Simulation summary

formula & space group & case & functional & remark & result \\
\hline
TiW$_2$NbO$_8$ & Cmmm & - & r²SCAN & - & lattice parameter a 6.737 Å; lattice constant b 6.895 Å; c-axis lattice parameter 5.746 Å; volumetric mass density 7.920 g cm⁻³; average nearest-neighbour interatomic distance 1.980 Å; min. internuclear distance 1.916 Å \\
RbCrCl$_3$ & C2/c & - & HSE06 & not the ground state & lattice parameter a 12.43 Å; lattice constant b 7.132 Å; c-axis lattice parameter 12.98 Å; volumetric mass density 2.830 g cm⁻³; average nearest-neighbour interatomic distance 2.579 Å; conventional unit cell angle β 96.05 degrees \\
YFePd$_6$ & P4/mmm & strontium replacing yttrium, on 1 of 4 sublattice sites & r²SCAN & - & lattice parameter a 4.015 Å; c-axis lattice parameter 7.926 Å; average distance from the impurity site to the 12 nearest atoms 2.950 Å; relative change in volume per atom 1.066 % \\
TaW2MoS8 & P1 & - & r²SCAN+D3(BJ) & - & lattice parameter a 3.210 Å; lattice constant b 5.566 Å; c-axis lattice parameter 12.67 Å \\
Ca$_2$MgPt$_4$Sn$_3$ & P$\bar{4}$m2 & - & PBEsol & - & lattice parameter a 4.383 Å; c-axis lattice parameter 11.17 Å \\
PbMgSnSe$_3$ & C2 & - & HSE06 & - & lattice parameter a 4.119 Å; lattice constant b 5.980 Å; c-axis lattice parameter 12.62 Å; volumetric mass density 6.272 g cm⁻³; average nearest-neighbour interatomic distance 2.832 Å; mean Mg–neighbor distance (6 nearest neighbors) 2.837 Å \\
TaNbMoMn & P4mm & iron replacing manganese, on 1 of 8 sublattice sites & r²SCAN & - & lattice parameter a 3.140 Å; c-axis lattice parameter 6.277 Å; average distance from the impurity site to the 8 nearest atoms 2.693 Å; relative change in volume per atom -0.070 % \\
Zr$_6$RuBi$_2$ & P31m & hafnium replacing zirconium (14-fold site), on 1 of 18 sublattice sites & r²SCAN & - & lattice parameter a 7.979 Å; c-axis lattice parameter 3.679 Å; average distance from the impurity site to the 2 nearest atoms 2.657 Å; relative change in volume per atom -0.170 % \\
D019 MoCo$_3$ & - & zinc replacing cobalt, on 1 of 18 sublattice sites & r²SCAN & doubtful & lattice parameter a 5.091 Å; c-axis lattice parameter 4.126 Å; average distance from the impurity site to the 12 nearest atoms 2.566 Å; relative change in volume per atom 1.764 % \\
YScSb$_2$ & R$\bar{3}$m & hafnium replacing yttrium, on 1 of 7 sublattice sites & r²SCAN & - & lattice parameter a 4.256 Å; c-axis lattice parameter 20.80 Å; average distance from the impurity site to the 6 nearest atoms 2.959 Å; relative change in volume per atom -1.643 % \\
CoAl$_6$Si$_2$ & P31m & indium replacing silicon, on 1 of 12 sublattice sites & r²SCAN & - & lattice parameter a 6.590 Å; c-axis lattice parameter 3.669 Å; average distance from the impurity site to the 9 nearest atoms 2.793 Å; relative change in volume per atom 1.587 % \\
Hf$_3$SnS$_4$Se$_4$ & P3m1 & bromine replacing sulfur (site 2 of 4), on 1 of 12 sublattice sites & r²SCAN+D3(BJ) & - & lattice parameter a 3.698 Å; c-axis lattice parameter 24.33 Å; average distance from the impurity site to the 3 nearest atoms 2.814 Å; relative change in volume per atom 0.631 % \\
Ti$_2$O$_3$ & Immm & zirconium replacing titanium, 25% Zr substitution & r²SCAN & - & lattice parameter a 3.024 Å; lattice constant b 4.023 Å; c-axis lattice parameter 9.241 Å; average distance from the impurity site to the 6 nearest atoms 2.128 Å; relative change in volume per atom 7.058 % \\
Ca$_5$Ga$_3$ & Fmmm & sodium replacing calcium (4-fold site), on 1 of 20 sublattice sites & r²SCAN & - & lattice parameter a 11.19 Å; lattice constant b 11.21 Å; c-axis lattice parameter 14.85 Å; average distance from the impurity site to the 4 nearest atoms 3.268 Å; relative change in volume per atom -0.109 % \\
Sc$_8$GeAs$_5$ & I$\bar{4}$ & yttrium replacing scandium (site 2 of 2), on 1 of 16 sublattice sites & r²SCAN & - & lattice parameter a 8.219 Å; c-axis lattice parameter 8.198 Å; average distance from the impurity site to the 9 nearest atoms 2.997 Å; relative change in volume per atom 1.460 % \\
YMnCo$_4$ & F$\bar{4}$3m & cadmium replacing manganese, on 1 of 4 sublattice sites & r²SCAN & - & lattice parameter a 6.970 Å; average distance from the impurity site to the 16 nearest atoms 2.941 Å; relative change in volume per atom 1.301 % \\
NbSe$_2$ & P$\bar{6}$m2 & lead replacing niobium (site 3 of 3), on 1 of 12 sublattice sites & rVV10 & - & lattice parameter a 3.564 Å; c-axis lattice parameter 25.49 Å; average distance from the impurity site to the 6 nearest atoms 2.997 Å; relative change in volume per atom 3.021 % \\
2H-WSe$_2$ & - & rhodium replacing tungsten, on 1 of 8 sublattice sites & rVV10 & - & lattice parameter a 3.357 Å; c-axis lattice parameter 13.15 Å; average distance from the impurity site to the 6 nearest atoms 2.609 Å; relative change in volume per atom 0.625 % \\
cation-ordered rock-salt Li$_3$NbO$_4$ & - & manganese replacing lithium, on 1 of 12 sublattice sites & r²SCAN & - & lattice parameter a 8.437 Å; average distance from the impurity site to the 6 nearest atoms 2.175 Å; relative change in volume per atom 1.828 % \\
Ru$_3$CoAl$_4$ & P4/mmm & iron replacing cobalt, on 1 of 4 sublattice sites & r²SCAN & - & lattice parameter a 2.950 Å; c-axis lattice parameter 11.79 Å; average distance from the impurity site to the 8 nearest atoms 2.503 Å; relative change in volume per atom 0.025 % \\
Ca$_9$Sn$_3$O$_2$ & P$\bar{3}$m1 & arsenic replacing tin (site 2 of 2), on 1 of 6 sublattice sites & r²SCAN & - & lattice parameter a 6.865 Å; c-axis lattice parameter 8.417 Å; average distance from the impurity site to the 12 nearest atoms 3.434 Å; relative change in volume per atom -1.502 % \\
K$_2$SrThSe$_4$ & P2/m & - & r²SCAN & - & lattice parameter a 7.667 Å; lattice constant b 4.421 Å; c-axis lattice parameter 8.015 Å \\
Cu2ZnGeTe4 & I-4 & Pd substituting for Cu (site 2 of 2), 1 in 8 & r²SCAN & - & lattice parameter a 6.024 Å; c-axis lattice parameter 12.04 Å; average distance from the impurity site to the 4 nearest atoms 2.618 Å; relative change in volume per atom 0.373 % \\
RbInP & C2/m & - & HSE06 & - & lattice parameter a 11.34 Å; lattice constant b 4.191 Å; c-axis lattice parameter 8.540 Å; volumetric mass density 4.380 g cm⁻³; average nearest-neighbour interatomic distance 2.868 Å; conventional unit cell angle β 120.2 degrees \\